Calculated properties

Q: What does WC give for Cd incorporated on the Ga sublattice (Cd(Ga)) in Ga3VO7 (R3m, no. 160) (substituted fraction x = 1/9) (remark: doubtful: it includes the strain energy of another functional's geometry)?
A: The substitution energy is 3.82 eV.

Task: estimate the LAK result for a neutral Sc antisite on the Tl site (Sc(Tl)) (site 2 of 2) in RbScTl2I6 (R3, no. 146) (30-atom supercell).
Answer: net spin moment of the cell 2 μB and largest spin moment on one atom 0.577 μB